Simulation summary

low-density amorphous InGaZnO$_4$ (5.24 g/cm³), O atom (bonded to 2 In and 2 Zn; 3.92 Å from the defect) at an O vacancy (charge +2; the missing O was bonded to 1 In, 2 Ga and 1 Zn; nearest metals Ga at 1.9 Å, Ga at 2.0 Å, Zn at 2.1 Å, In at 2.5 Å and Zn at 3.7 Å) by r2SCAN (remark: such values missed their lab check; a learned potential made the glass; includes a lasting rearrangement of the glass) -> C_Q (e²qQ/h) of ¹⁷O -2.24 MHz, electric field gradient asymmetry parameter 0.76